We ran DFT-HSE06 on the Ti<sub>i</sub> defect in Al<sub>4</sub>Sb<sub>3</sub>As [P-43m, No. 215] (atomically ordered alloy) (remark: a lower state may be missing; a further charge may be stable; this method missed its lab check) and found that its highest stable charge is 2 e and its lowest stable charge is 0.00 e.

We ran HSE06 on r²SCAN geometries on an H atom (neighbours Zn at 1.67 Å (which has 3 O), Zn at 1.80 Å (4 O); nearest O at 2.71 and 2.86 Å) at interstitial H (charge -1; as H on metal; nearest metals Zn at 1.7 Å, Zn at 1.8 Å, Zn at 2.9 Å, Zn at 3.0 Å and Ga at 3.1 Å) in a-GaZnO (Ga:Zn = 1:5) (remark: such values missed their lab check, which had only other elements; a learned potential made the glass; usually not the lowest form at this charge) and found that its quadrupole coupling C_Q of ²H is 0.059 MHz and its field-gradient asymmetry η is 0.28.

We ran DFT-HSE06 on Al on Si's site next to O on N's site in Si2N2O [Cmc21] (charge +1, spin 1/2, about C1 symmetry, nucleus: O with 2 Si at 1.73 Å and 1 Al at 1.85 Å, part of the defect, 2.89 Å from the atom with the most spin) and found that its principal ¹⁷O hyperfine value (smallest in size) is 0.79 MHz, its principal ¹⁷O hyperfine value (middle in size) is 1.37 MHz, its principal ¹⁷O hyperfine value (largest in size) is 1.50 MHz and its core-polarization part of the isotropic ¹⁷O hyperfine coupling is -0.12 MHz.

We ran DFT-r2SCAN on an In atom (bonded to 6 O; 3.93 Å from the defect) at interstitial H (charge -1; as a hydroxyl; nearest metals Zn at 2.5 Å, Zn at 2.5 Å, Zn at 2.5 Å, Zn at 2.6 Å and Zn at 3.1 Å) in amorphous In-Zn oxide (In:Zn = 1:5) (remark: not checked against measurements; a learned potential made the glass; it may ionize in a larger cell; metals trap two of the electrons, and in HSE06 such forms are almost never as stable as charge +1; without the cell's charged background, about 0.2 eV higher per unit of positive charge; with the core hole its sign may differ) and found that its initial-state In 1s binding-energy shift (relative to its element's mean in the defect-free film) is 0.16 eV and its initial-state In 1s binding-energy shift (relative to the same atom without the defect) is 0.15 eV.

When the V_Ta–P complex in TaN [P-62m, No. 189] (most stable of the nonequivalent Ta vacancy sites) is calculated with PBEsol on rescaled r²SCAN geometries (remark: not checked against measurements; the small cell strains the interstitial, raising its energy; includes the vacancy's move to another kind of site), the log10 of the vacancies per host atom needed to trap half of the P (100 °C) is -56.9, the log10 of the vacancies per host atom needed to trap half of the P (400 °C) is -31.5 and the log10 of the vacancies per host atom needed to trap half of the P (800 °C) is -19.8.

When oxygen vacancy near the a-ZrO<sub>2</sub>/a-SiO<sub>2</sub> interface (2-coordinated site (all Si) in amorphous SiO<sub>2</sub>, 5.6 Å away from interface 2) is calculated with HISS (remark: one site in one model; a metastable level in HSE06; includes a wider rearrangement of the stack; the same calculation in HSE06 missed its lab check), the transition level above valence band of amorphous ZrO2 (+1/0) is 2.71 eV.

We ran PBEsol on HSE06 geometries on the F<sub>O</sub>-N<sub>O</sub> associate in monoclinic ZrO<sub>2</sub> [P2<sub>1</sub>/c, No. 14] (charge -1, spin 1/2, on the O site with 4 Zr at a mean 2.21 Å and the O site with 3 Zr at a mean 2.09 Å, about C1 symmetry, nucleus: Zr with 7 O at 2.06 to 2.30 Å, 5.7 Å from the atom with the most spin) (remark: hardly checked against measurements for such a metal; much of the isotropic part may be the PAW potential's error; the isotropic part is numerically unsure by about 3 MHz; the orbital term is left out, and may be large; the isotropic part lacks core polarization) and found that its isotropic ⁹¹Zr hyperfine coupling a is -6.53 MHz.

When the reaction La-O + H2 → La-H + H-O of one molecule with one La-O bond in amorphous La<sub>2</sub>Si<sub>2</sub>O<sub>7</sub> network (representative La–O bond of 2.53 Å, attacked La 8-coordinated by O, leaving O bonded to 4 La at 93°, 103° and 111° to the bond, pristine glass before the molecule arrives) is calculated with r²SCAN+rVV10 (remark: a learned potential made the glass), the Bader charge of the attacked La is 2.23 e and the Bader charge of the leaving O is -1.33 e.

We ran DFT-r2SCAN on O diffusion along the Σ11 symmetric tilt grain boundary of fcc Al with boundary plane (113) and tilt axis [1-10] (remark: this method missed its lab check) and found that its segregation energy from its most stable site in bulk Al (negative if bound) is -0.11 eV.

When the aqueous cleavage of the Ga-O bond of Ga(OH)2(H2O)-OGa(OH)2(H2O) (a cluster model of Ga2O3) by F⁻ (3 further explicit waters, etchant at 1 mol/L, a path on which the metal first binds the new group) is calculated with ωB97M-V/SMD//B3LYP-D4 (remark: this method missed its lab check; the change with temperature is unreliable; the metal has fewer neighbors than in many solids, so may react far more easily than its film; the metal may hold too few waters; ωB97M-V's barriers on metals are below measured ones; forms with a further bridge, which can be much lower, were left out), the Gibbs energy barrier at 80 °C (largest rise from the reactants or any minimum reached first) is 34.6 kJ/mol and the log10 of the Eyring rate per bond in s⁻¹ (80 °C, 1 mol/L of etchant) is 7.8.

We ran PBEsol on r²SCAN geometries on vacancy-mediated cadmium diffusion in MoN [Pnma, No. 62] (Mo-site substitution plus Mo vacancy, b < c < a cell convention) (remark: not checked against measurements; the perfect host can distort, which makes this less sure; a structure wasn't relaxed in its final electronic state) and found that its solute-vacancy binding energy (positive if they attract) is 0.66 eV.

When a C atom (bonded to 3 H and C; C-C 1.51 Å) of intact adsorbed iPrOH on bare bixbyite In2O3(111) (coverage 0.56 per nm²) is calculated with r²SCAN on r²SCAN+rVV10 geometries, the Bader charge of C (ground state) is -0.02 e, the Bader charge of C (with the core hole, counting its charge) is -1.11 e and the adsorbate's gain of Bader electrons with the core hole (which overstates the charge transfer) is 0.12.

When a C atom (in C12H31GaN3; bonded to 3 H and C; C-C 1.51 Å) of reacted Ga(NEt2)3 (turned into C12H31GaN3 (with H from the slab, on O)) on low-cristobalite SiO<sub>2</sub> (101) facet terminated by single silanols at 4.9/nm² (surface coverage 0.61 nm⁻²) is calculated with r²SCAN+rVV10 (remark: other products may be lower), the bond length C-H is 1.09 Å and the height above the adsorbate-free surface's top heavy atom is 4.2 Å.

When the V<sub>Si</sub>-H<sub>i</sub> associate in zinc-blende SiGe (ordered alloy, total magnetic moment 2 μB for q = -1 and 1 μB for q = -2) is calculated with DFT-HSE06 (remark: the spin is unsure), the transition level above valence band (-1/-2) is 0.86 eV and the transition level below conduction band (-1/-2) is 0.24 eV.

We ran HSE06 on r²SCAN geometries on a Zn atom (bonded to 5 O; 2.46 Å from the defect) at an O vacancy holding two H (charge +2; as one H on metal and a hydroxyl; the missing O was bonded to 2 In and 1 Zn; nearest metals Zn at 1.8 Å, In at 2.2 Å, In at 2.5 Å, In at 3.4 Å and In at 3.4 Å) in a-InZnO (In:Zn = 5:1) (remark: such values missed their lab check; a learned potential made the glass) and found that its quadrupole coupling C_Q of ⁶⁷Zn is -36.5 MHz.

When Al on Si's site next to Mg on Si's site in 4H-SiC [P63mc] (4H polytype, charge -1, spin 1, on the hexagonal site of Si and the quasi-cubic site of Si, about Cs symmetry, nucleus: C with 3 Si at 1.82 to 1.84 Å and 1 Mg at 2.08 Å, 3.4 Å from the atom with the most spin, mean of 2 alike) is calculated with DFT-HSE06, the principal ¹³C hyperfine value (smallest in size) is 0.98 MHz, the principal ¹³C hyperfine value (middle in size) is 2.21 MHz, the principal ¹³C hyperfine value (largest in size) is 17.5 MHz and the core-polarization part of the isotropic ¹³C hyperfine coupling is -6.56 MHz.

We ran DFT-r2SCAN on Si-doped GaSb (F-43m, 6.25% of Sb sites substituted, 1.1×10²¹ cm⁻³) (neutral dopant repeated periodically, cell clamped at the dopant-free r2SCAN+rVV10 lattice, SO coupling ignored) (remark: the same calculation in HSE06 missed its lab check) and found that its calculated change in the band gap (undoped host with as many holes in jellium) is 0.001 eV, its rise of the absorption edge (undoped host with as many holes in jellium) is 0.710 eV, its optical effective mass (undoped host with as many holes in jellium) is 0.350 m_e and its unscreened plasma energy (undoped host with as many holes in jellium) is 2.08 eV.

When a freestanding 0.62-nm-thick (110)-oriented thin film of CoSi [P2<sub>1</sub>3, No. 198] (12 layers, Si on both surfaces, cut plane 0.58 Å above the next Co/Si layer, 3.7 N per nm² as an ordered adlayer on the top surface, 300 K, current in the [001] direction) is calculated with RPBE on rescaled r²SCAN geometries (remark: not checked against measurements; functionals differ widely on its moments), the ballistic conductance per width is 1.88 G₀/nm, the ballistic conductance per cross-sectional area is 0.231 ×10¹⁵ S/m², the ratio to the bulk's ballistic conductance per area is 3.06, the ratio to the bulk's conductivity (at the same constant relaxation time) is 2.69, the share of the ballistic conductance in the majority spin channel is 49 % and the ratio to the clean film's ballistic conductance (along the same crystal direction) is 0.647.

When a Cl atom (in C2H6ClSi; bonded to Si, and to Hf of the surface) of reacted SiMe2Cl2 (split into C2H6ClSi (on Hf and O) and Cl (on Hf)) on HfO<sub>2</sub>(-111) (monoclinic, hydroxylated, 2.3 terminal OH nm⁻² + 2.3 bridging OH nm⁻²) (surface coverage 0.76 nm⁻²) is calculated with HSE06 ΔSCF on r²SCAN+rVV10 geometries (remark: not checked against measurements; other products may be lower), the core-level Cl 2p3/2 binding-energy shift (relative to Cl bonded to Si in gaseous SiMe2Cl2) is -1.02 eV.

We ran DFT-r2SCAN on an O atom (bonded to 1 In and 3 Zn; 3.02 Å from the defect) at an O vacancy (charge +2; the missing O was bonded to 3 In and 1 Zn; nearest metals Zn at 2.1 Å, In at 2.5 Å, In at 2.6 Å, In at 2.8 Å and Zn at 3.1 Å) in In-Ga-Zn oxide (amorphous, 5:1:3 metal atomic ratio) (remark: such values missed their lab check; a learned potential made the glass; includes a lasting rearrangement of the glass; the sign means little, as η is near 1) and found that its quadrupole coupling C_Q of ¹⁷O is 2.25 MHz and its field-gradient asymmetry η is 0.97.

We ran r²SCAN+rVV10 with HSE06 band edges on the Y<sub>Bi</sub> defect in rhombohedral Bi<sub>2</sub>Te<sub>3</sub> (each chemical potential set to the energy per atom of the pure element) (remark: not checked against measurements) and found that its formation energy with Fermi level in mid gap is -3.35 eV and its most stable charge with Fermi level in mid gap is 0.00 e.

We ran rev-vdW-DF2 on MoOCl<sub>3</sub>* → MoCl<sub>3</sub>* + O* on Mo(110) precovered with 10.7 O/nm² (A = 1.12 nm²) (remark: this method missed its lab check on clean surfaces' barriers; the layer rearranges into a higher form than its reference, and a lower one may exist; an adsorbed state may be short-lived; it may split as it lands; a ligand has nearly left the adsorbed molecule; the layer has a lower arrangement that the search missed; the barrier may be far too high, as the path may not begin at the reactant's lowest pose; only an estimate, as no saddle converged) and found that its activation barrier from the adsorbed reactant is 1.74 eV.

When Ru on Si's site in ZrSi2 [Cmcm] (the lowest of the inequivalent sites, rich limits set by the pure elements or spontaneous vacancies, ignoring other compounds) is calculated with RPBE on r²SCAN geometries (remark: not checked against measurements), the solution energy (Zr-rich, Ru from bulk Ru) is -0.19 eV and the solution energy (Si-rich, Ru from bulk Ru) is 0.64 eV.

When an O atom (bonded to 3 In at 2.04 to 2.06 Å) in a-InZnO (In:Zn = 2:1) (pristine, quenched model 7) is calculated with HSE06 on r²SCAN geometries (remark: such values missed their lab check; a learned potential made the glass), the quadrupole coupling C_Q of ¹⁷O is 5.20 MHz.

When the gas-phase reaction MoO<sub>2</sub>BrI + HI → MoO<sub>2</sub>I<sub>2</sub> + HBr is calculated with transition-state theory with Eckart tunneling on PBE0-D3(BJ)//ωB97X-D3(BJ) (remark: the same calculation in ωB97M-V missed its lab check on rates), the log10 of the rate constant in cm³ molecule⁻¹ s⁻¹ (100 °C, high-pressure limit) is -20.0, the log10 of the rate constant in cm³ molecule⁻¹ s⁻¹ (200 °C, high-pressure limit) is -18.6, the log10 of the rate constant in cm³ molecule⁻¹ s⁻¹ (300 °C, high-pressure limit) is -17.7 and the log10 of the rate constant in cm³ molecule⁻¹ s⁻¹ (400 °C, high-pressure limit) is -17.1.

We ran RPBE//rev-vdW-DF2 on the reaction cyclo[CH(O)CHCHCHCH]* → (Cp)* + O* on Pt(111) (remark: not checked against measurements) and found that its reaction energy (each species adsorbed separately) is -0.06 eV.

When the Y<sub>La</sub> defect in hexagonal La<sub>2</sub>O<sub>3</sub> [P-3m1, No. 164] (charge -1, spin 1/2, about Cs symmetry, nucleus: Y with 7 O at 2.22 to 2.95 Å, part of the defect, 5.22 Å from the atom with the most spin) is calculated with r²SCAN on HSE06 geometries (remark: the defect's images may have set the spin's place), the net spin on the atom (in its Voronoi cell) is 0.058 electrons.

We ran LAK ΔSCF on r²SCAN geometries on a hydroxyl's O at an O vacancy holding two H (charge +2) in amorphous In-Zn oxide (In:Zn = 1:2) (remark: a learned potential made the glass; without the cell's charged background, about 0.2 eV higher per unit of positive charge) and found that its core-level O 1s binding-energy shift (relative to its element's mean in the defect-free film, mean over 7 sites) is 1.61 eV, its core-level O 1s binding-energy shift (relative to its element's mean in the defect-free film, lowest of 7 sites) is 1.00 eV and its core-level O 1s binding-energy shift (relative to its element's mean in the defect-free film, highest of 7 sites) is 2.12 eV.

When an N vacancy near the Si<sub>3</sub>N<sub>4</sub>/GaN interface, polar faces of GaN (3.7 Å deep in a-Si<sub>3</sub>N<sub>4</sub> on N-face GaN (000-1), interface 2, 3 Si neighbours) is calculated with DFT-r2SCAN (remark: one site in one model; the glass itself may hold the carrier; includes a wider rearrangement of the stack; the carrier is trapped on other atoms nearby; not converged with the cell's size; the same calculation in HSE06 missed its lab check), the transition level above valence band of GaN (+1/0) is 0.84 eV.

When migration of the boron interstitial in AlTa<sub>2</sub>C [P6<sub>3</sub>/mmc, No. 194] (relaxed minimum has B displacing C from its site, highest saddle of the (001) in-plane path, B with 3 Al and 2 Ta neighbours) is calculated with DFT-r2SCAN, the Bader charge of B is -2.06 e and the Bader volume of B is 16.6 Å³.

When BHF<sub>2</sub>* → BF<sub>2</sub>* + H* on Ir(100) is calculated with optB88-vdW//rev-vdW-DF2 (remark: the same calculation in rev-vdW-DF2 missed its lab check; no saddle, as the path falls straight to the products; a reactant or product has no intact minimum), the energy of the proposed path's top relative to the gas-phase reactant is -0.18 eV.

We ran PBEsol ΔSCF on r²SCAN+rVV10 geometries on a surface Si atom (bonded to 3 N, and to N of the adsorbate; 0.3 Å below the adsorbate-free surface's top heavy atom; one of 2 alike) beside intact adsorbed SiMe2(NMe2)2 on bare β-Si3N4(0001) (coverage 0.67 per nm²) (remark: its lab check passed, but had no case like this; the surface is metastable, as it has a lower form; at best metastable, as a reacted form is lower) and found that its core-level Si 2p3/2 binding energy (from the vacuum level of the adsorbate-free surface, calibrated to one measured line) is 106.81 eV and its core-level Si 2p3/2 binding-energy shift (relative to the substrate's own line) is 0.08 eV.